Calculated properties

ordered MgTe0.75Se0.25 in P-4m2, tetragonal, free holes
functional: PBEsol on HSE06 bands+SOC
conductivity mass at 300 K (a): 0.81 m_e
conductivity mass at 300 K (c): 1.8 m_e

scheelite WSrO4, n-type carriers
functional: PBEsol on HSE06 bands+SOC
remark: The conductivity mass isn't shown to be converged with the carriers' mesh of wavevectors; Along at least one direction, the mobility isn't converged; The power factor isn't converged with the carriers' mesh of wavevectors; At their thermal speed the carriers would travel less than 0.5 nm between collisions, so transport in bands, which the calculation assumes, doesn't hold
conductivity mass at 300 K (a): 2.5 m_e
conductivity mass at 300 K (c): 9.9 m_e

CdAs2 (cadmium arsenide) in I4122, tetragonal, n-type carriers
functional: PBEsol on HSE06 bands+SOC
conductivity mass at 300 K (a): 0.50 m_e
conductivity mass at 300 K (c): 0.11 m_e

PbS (lead sulfide) in Pnma, orthorhombic, n-type carriers
functional: PBEsol on HSE06 bands+SOC
conductivity mass at 300 K (a): 0.40 m_e
conductivity mass at 300 K (b): 0.29 m_e
conductivity mass at 300 K (c): 0.31 m_e

1T-PtS2, n-type carriers
functional: PBEsol on HSE06 bands+SOC
remark: The power factor isn't converged with the carriers' mesh of wavevectors
conductivity mass at 300 K (a): 0.38 m_e
conductivity mass at 300 K (c): 0.46 m_e

B3 ZnO, n-type carriers
functional: PBEsol on HSE06 bands
conductivity mass at 300 K: 0.25 m_e
density of states mass of all valleys at 300 K: 0.24 m_e
effective density of states at 300 K: 0.30 ×10¹⁹ per cm³
modelled Seebeck coefficient at 1e18 per cm3 at 300 K: -270 μV/K
electronic permittivity: 4.10
static permittivity: 9.3

B4 MgSe, free holes
functional: PBEsol on HSE06 bands+SOC
remark: The power factor isn't converged with the carriers' mesh of wavevectors
conductivity mass at 300 K (a): 2.2 m_e
conductivity mass at 300 K (c): 0.75 m_e

rhombohedral BaTiO3 in R3m, electrons
functional: PBEsol on HSE06 bands+SOC
conductivity mass at 300 K (a): 1.9 m_e
conductivity mass at 300 K (c): 1.3 m_e

wurtzite MgTe in P63mc, electrons
functional: PBEsol on HSE06 bands+SOC
conductivity mass at 300 K (a): 0.20 m_e
conductivity mass at 300 K (c): 0.18 m_e

CdGeP2 chalcopyrite, free holes
functional: PBEsol on HSE06 bands+SOC
conductivity mass at 300 K (a): 0.51 m_e
conductivity mass at 300 K (c): 0.24 m_e

corundum-type Ga2O3, free holes
functional: PBEsol on HSE06 bands
remark: The power factor isn't converged with the carriers' mesh of wavevectors
conductivity mass at 300 K (a): 1.8 m_e
conductivity mass at 300 K (c): 1.9 m_e

β-Si3N4, n-type carriers
functional: PBEsol on HSE06 bands
conductivity mass at 300 K (a): 1.4 m_e
conductivity mass at 300 K (c): 0.21 m_e

orthorhombic BeSiN2 in Pna21, holes
functional: PBEsol on HSE06 bands
remark: Along at least one direction, the mobility isn't converged
conductivity mass at 300 K (a): 2.6 m_e
conductivity mass at 300 K (b): 2.1 m_e
conductivity mass at 300 K (c): 0.95 m_e

β-NaFeO2-type MgSiN2, n-type carriers
functional: PBEsol on HSE06 bands
conductivity mass at 300 K (a): 0.38 m_e
conductivity mass at 300 K (b): 0.36 m_e
conductivity mass at 300 K (c): 0.38 m_e

ordered Mg0.5Zn0.5Se in P-4m2, tetragonal, free holes
functional: PBEsol on HSE06 bands+SOC
conductivity mass at 300 K (a): 0.93 m_e
conductivity mass at 300 K (c): 1.0 m_e

wurtzite CdTe, free holes
functional: PBEsol on HSE06 bands+SOC
conductivity mass at 300 K (a): 0.57 m_e
conductivity mass at 300 K (c): 0.92 m_e

Ba2P2Se6 in P21/c, monoclinic, n-type carriers
functional: PBEsol on HSE06 bands
remark: The mobility isn't shown to be converged with the carriers' mesh of wavevectors; The power factor isn't converged with the carriers' mesh of wavevectors
conductivity mass at 300 K: 1.2 m_e
density of states mass of all valleys at 300 K: 2.5 m_e
effective density of states at 300 K: 10 ×10¹⁹ per cm³
modelled Seebeck coefficient at 1e18 per cm3 at 300 K: -530 μV/K
electronic permittivity: 5.60
static permittivity: 10.1

3R-MoSe2 in R3m, holes
functional: PBEsol on HSE06 bands
remark: The mobility isn't shown to be converged with the carriers' mesh of wavevectors
conductivity mass at 300 K (a): 0.79 m_e
conductivity mass at 300 K (c): 1.1 m_e

LN-type SnZnO3, free holes
functional: PBEsol on HSE06 bands+SOC
remark: At their thermal speed the carriers would travel less than 0.5 nm between collisions, so transport in bands, which the calculation assumes, doesn't hold
conductivity mass at 300 K (a): 3.4 m_e
conductivity mass at 300 K (c): 6.1 m_e

stannite Cu2ZnGeS4 in I-42m, holes
functional: PBEsol on HSE06 bands+SOC
conductivity mass at 300 K (a): 0.90 m_e
conductivity mass at 300 K (c): 0.80 m_e

hexagonal GaTe in P63/mmc, holes
functional: PBEsol on HSE06 bands+SOC
conductivity mass at 300 K (a): 0.64 m_e
conductivity mass at 300 K (c): 0.13 m_e